Q: What does r2SCAN with HSE06 band edges give for phosphorus incorporated on the carbon sublattice in cubic Sc4C3 [I-43d, no. 220] (growth conditions giving the lowest defect formation energy) (remark: further charges may be stable)?
A: The defect formation energy at mid-gap is 1.50 eV.

Task: estimate the r2SCAN with HSE06 band edges result for a copper antisite on the silver site in tetragonal AgCu2PS4 [I-42m, no. 121] (growth conditions giving the lowest defect formation energy).
Answer: defect formation energy at mid-gap 0.21 eV

Task: estimate the r2SCAN with HSE06 band edges result for interstitial N in GaAl3N4 [P-43m] (in the growth that favours it most) (remark: further charges may be stable).
Answer: defect formation energy at mid-gap 5.88 eV

Q: What does r2SCAN with HSE06 band edges give for erbium incorporated on the gallium sublattice in rhombohedral indium gallium zinc oxide (ZnInGaO4) [R3m, no. 160] (growth conditions giving the lowest defect formation energy)?
A: The defect formation energy at mid-gap is 1.05 eV.

Task: estimate the r2SCAN with HSE06 band edges result for an oxygen vacancy in orthorhombic aluminium tantalate (AlTaO4) [Pbcn, no. 60] (Wyckoff 8d, x = 0.23, y = 0.19, z = 0.08, optimal growth conditions for forming this defect) (remark: further charges may be stable).
Answer: defect formation energy at mid-gap -0.33 eV

Q: What does r2SCAN with HSE06 band edges give for arsenic incorporated on the silicon sublattice in tetragonal Mg2SnSiP4 [I-4, no. 82] (growth conditions giving the lowest defect formation energy)?
A: The defect formation energy at mid-gap is 1.32 eV.

Q: What does r2SCAN+rVV10 with HSE06 band edges give for Er vacancy in CsErCdTe3 [Cmcm] (in the growth that favours it most) (remark: further charges may be stable)?
A: The defect formation energy at mid-gap is 0.83 eV.

Task: estimate the r2SCAN+rVV10 with HSE06 band edges result for indium incorporated on the cadmium sublattice in rhombohedral MgCd4Te5 [R3m, no. 160] (Wyckoff 3a (0, 0, 0.2), at the chemical potential limit that most favors the defect) (remark: further charges may be stable).
Answer: defect formation energy at mid-gap 0.04 eV

Q: What does r2SCAN with HSE06 band edges give for aluminum incorporated on the tin sublattice in kesterite CZTSe (growth conditions giving the lowest defect formation energy)?
A: The defect formation energy at mid-gap is 0.30 eV.

Task: estimate the r2SCAN with HSE06 band edges result for O on As's site in Zn2Ge2AsP3 [C2] (in the growth that favours it most) (remark: further charges may be stable).
Answer: defect formation energy at mid-gap 2.00 eV

Task: estimate the r2SCAN with HSE06 band edges result for magnesium incorporated on the aluminum sublattice in cubic Al8SbAs7 [F-43m, no. 216] (Wyck. 16e, frac. coords 0.13 0.13 0.13, defect's lowest-energy growth limit) (remark: further charges may be stable).
Answer: defect formation energy at mid-gap 0.81 eV

Q: What does r2SCAN with HSE06 band edges give for nitrogen incorporated on the oxygen sublattice in sillenite Bi12GeO20 (Wyckoff 8c, x = 0.3, y = 0.3, z = 0.3, in the chemical potential limit that most favors the defect) (remark: further charges may be stable)?
A: The defect formation energy at mid-gap is 2.75 eV.

Q: What does r2SCAN with HSE06 band edges give for sulfur incorporated on the oxygen sublattice in delafossite AgRhO2 [R-3m, no. 166] (growth conditions giving the lowest defect formation energy)?
A: The defect formation energy at mid-gap is 2.16 eV.

Task: estimate the r2SCAN+rVV10 with HSE06 band edges result for an oxygen vacancy in monoclinic Bi2WO4(TeO3)2 [C2/c, no. 15] (Wyckoff position 8f (0.0, 0.1, 0.9), at the chemical potential limit most favorable to the defect).
Answer: defect formation energy at mid-gap 1.27 eV

Q: What does r2SCAN+rVV10 with HSE06 band edges give for potassium incorporated on the barium sublattice in trigonal BaMg5Bi4 [P-3m1, no. 164] (growth conditions giving the lowest defect formation energy)?
A: The defect formation energy at mid-gap is -0.01 eV.

Q: What does r2SCAN+rVV10 with HSE06 band edges give for barium incorporated on the potassium sublattice in monoclinic K2ThSeS2 [C2/m, no. 12] (Wyckoff position 2d (0, 0.5, 0.5), growth conditions most favorable for the defect) (remark: further charges may be stable)?
A: The defect formation energy at mid-gap is -0.63 eV.

Q: What does r2SCAN with HSE06 band edges give for a nitrogen vacancy in monoclinic BaMg3TiN4 [Cm, no. 8] (Wyckoff 2a (0.62, 0, 0.37), at the chemical potential limit that most favors the defect) (remark: further charges may be stable)?
A: The defect formation energy at mid-gap is 0.79 eV.

Q: What does r2SCAN with HSE06 band edges give for an oxygen antisite on the fluorine site in monoclinic Zr(PO4)F [C2/c, no. 15] (growth conditions giving the lowest defect formation energy) (remark: further charges may be stable)?
A: The defect formation energy at mid-gap is 0.13 eV.

Task: estimate the r2SCAN with HSE06 band edges result for hydrogen in an interstitial position in orthorhombic PbUO2(SeO3)2 [Pmc21, no. 26] (growth conditions giving the lowest defect formation energy).
Answer: defect formation energy at mid-gap 0.67 eV

Q: What does r2SCAN with HSE06 band edges give for interstitial H in akimotoite (MgSiO3) [R-3] (in the growth that favours it most)?
A: The defect formation energy at mid-gap is 2.19 eV.

Q: What does r2SCAN+rVV10 with HSE06 band edges give for N vacancy in C6H11N3 [C2/c] (site 8f at 0.22 0.03 0.06, in equilibrium with the phases into which the crystal would decompose)?
A: The defect formation energy at mid-gap is 1.48 eV.

Task: estimate the r2SCAN with HSE06 band edges result for Ca vacancy in titanite-type CaGe2O5 [C2/c] (in the growth that favours it most).
Answer: defect formation energy at mid-gap 2.20 eV

Q: What does r2SCAN with HSE06 band edges give for interstitial H in Ba2Si3O8 [P21/c] (in the growth that favours it most)?
A: The defect formation energy at mid-gap is 1.01 eV.

Q: What does r2SCAN with HSE06 band edges give for As vacancy in Mg2Si2AsP3 [C2] (in the growth that favours it most)?
A: The defect formation energy at mid-gap is 2.90 eV.